DFT results

formula  space group  theory  result
Ag2InGa6  C2/m  r2SCAN meta-GGA  electrons per atom (filled shells, Ga 4s) 1.2; band centre from the Fermi level (filled shells, Ga 4s) -6.04 eV; electrons per atom (filled shells, Ga 4p) 2.0; band centre from the Fermi level (filled shells, Ga 4p) -3.69 eV
Ca₂GePd₄Si  P3̄m1  r2SCAN meta-GGA  electrons per atom (filled shells, Si 3p) 3.1; band centre from the Fermi level (filled shells, Si 3p) -3.26 eV
In₂Mg₈Zn  Immm  r2SCAN meta-GGA  electrons per atom (filled shells, Zn 3d) 10; band centre from the Fermi level (filled shells, Zn 3d) -7.59 eV; electrons per atom (filled shells, In 5s) 1.7; band centre from the Fermi level (filled shells, In 5s) -5.89 eV; electrons per atom (filled shells, In 5p) 3.9; band centre from the Fermi level (filled shells, In 5p) -2.57 eV
Co₃Ge₂Zr₂  R3m  r2SCAN meta-GGA  electrons per atom (filled shells, Ge 4p) 3.2; band centre from the Fermi level (filled shells, Ge 4p) -3.60 eV
Ra₂BiCmO₆  C2/m  r2SCAN meta-GGA  electrons per atom (filled shells, Cm 5f) 7.1; band centre from the valence band top (filled shells, Cm 5f) -1.17 eV; electrons per atom (filled shells, O 2p) 5.1; band centre from the valence band top (filled shells, O 2p) -2.71 eV
RbLi2P  Pmmn  r2SCAN meta-GGA  electrons per atom (filled shells, Rb 4p) 6.0; band centre from the valence band top (filled shells, Rb 4p) -12.20 eV; electrons per atom (filled shells, P 3p) 4.9; band centre from the valence band top (filled shells, P 3p) -1.14 eV
Rb2PdI2Br2  Pmm2  r2SCAN+rVV10  electrons per atom (filled shells, Br 4p) 5.5; band centre from the valence band top (filled shells, Br 4p) -2.07 eV
Ba₂P₇Pd₁₂  P3̄  r2SCAN meta-GGA  electrons per atom (filled shells, Ba 5p) 6.0; band centre from the Fermi level (filled shells, Ba 5p) -13.01 eV; electrons per atom (filled shells, Pd 4d) 9.2; band centre from the Fermi level (filled shells, Pd 4d) -3.49 eV; electrons per atom (filled shells, P 3p) 3.7; band centre from the Fermi level (filled shells, P 3p) -4.30 eV
In₃Ir₂SnSr₂  Cm  r2SCAN meta-GGA  electrons per atom (filled shells, Sn 5s) 1.4; band centre from the Fermi level (filled shells, Sn 5s) -7.61 eV; electrons per atom (filled shells, Sn 5p) 2.9; band centre from the Fermi level (filled shells, Sn 5p) -3.03 eV
Be₂Cl₈CsU  R3̄  r2SCAN+U  electrons per atom (filled shells, Cs 5p) 6.0; band centre from the valence band top (filled shells, Cs 5p) -7.77 eV; electrons per atom (filled shells, U 6d) 1.5; electrons per atom (filled shells, U 5f) 3.2; band centre from the valence band top (filled shells, U 5f) -0.05 eV; electrons per atom (filled shells, Cl 3p) 5.4
VMn5Al4  P4/mmm  r2SCAN meta-GGA  electrons per atom (filled shells, V 3d) 3.9; band centre from the Fermi level (filled shells, V 3d) -2.10 eV; electrons per atom (filled shells, Mn 3d) 5.8; band centre from the Fermi level (filled shells, Mn 3d) -2.90 eV; electrons per atom (filled shells, Al 3p) 2.5; band centre from the Fermi level (filled shells, Al 3p) -3.90 eV
C₁₈H₁₆O₃  P1̄  r2SCAN+rVV10  electrons per atom (filled shells, C 2p) 2.8; band centre from the valence band top (filled shells, C 2p) -4.41 eV; electrons per atom (filled shells, H 1s) 0.7; band centre from the valence band top (filled shells, H 1s) -5.21 eV; electrons per atom (filled shells, O 2p) 4.6; band centre from the valence band top (filled shells, O 2p) -3.86 eV